Simulation summary

We ran MEAM (force field) on intermetallic NiCu5 [P-3m1] and found that its atomic volume is 11.6 Å^3/atom.
When SbAs3Se8 [Cm] is calculated with DFT-LDA, the electron effective mass is 0.29 m0.
We ran HSE06 hybrid DFT on In substituting for Bi (In_{Bi}) in Zr6Bi2As (zirconium bismuth arsenide) [P31m] (1 in 6) and found that its DOS near EF (about ±0.4 eV) is 0.536 states/eV per atom.
When the (10-10) facet of HfPo [P6_3/mmc] (9.6 Å film) is calculated with HSEsol, the DOS near EF (about ±0.2 eV) is 0.533 states/eV per atom.
We ran DFT (PBEsol) on a thin film exposing the (110) face of intermetallic Sc3Pd2Zn (about 9 Å thick, with Au for the outermost Pd) and found that its avg. NN distance rNN is 2.787 angstrom, its thickness excluding van der Waals radii is 7.216 angstrom and its separation between a replacement atom and the closest atom in the rest of the thin film is 2.745 angstrom.
We ran DFT (PBEsol) on a neutral As interstitial in CoPd5As [P4/mmm] (28-atom cell, from the pure elements) and found that its formation energy E_f is 0.06 eV.
We ran r2SCAN meta-GGA on Ga substituting for Si (Ga_{Si}) (site 7 of 8) in ordered Si0.5Ge0.3125Sn0.1875 [Cm] (1 in 16) and found that its lattice constant a is 17.73 angstrom, its b-axis length is 3.980 angstrom, its cell length c is 13.51 angstrom, its average of the 4 shortest interatomic distances from the doping site is 2.525 angstrom and its relative change in volume per atom is 0.130 %.
We ran HSE06 hybrid DFT on the (100) surface of Cd5S2Se3 [C2] (18.9 Å film) and found that its avg. NN distance rNN is 2.524 angstrom, its vertical distance between the film's topmost and bottommost nuclei is 18.65 angstrom and its shortest interatomic distance d_min is 2.334 angstrom.
When Pb substituting for Ti in orthorhombic CaTiO3 [Pnma] (1 in 8) is calculated with DFT (PBEsol), the substitutional energy is 7.82 eV.
When the (100) facet of intermetallic MoPtNi2 [I4/mmm] (5.6 Å film) is calculated with mBEEF (remark: doubtful: it includes the strain energy of another functional's geometry), the surface formation energy is 2.55 J/m^2.
When the (001) facet of perovskite YbCoO3 (10.0 Å film) is calculated with TASK (remark: 4f levels left out), the conduction band minimum below the vacuum level is 4.19 eV.
When the (11-20) facet of AcCuF6 (actinium copper fluoride) [R-3m] (7.1 Å film) is calculated with HSE06 hybrid DFT, the calculated energy gap is 3.64 eV.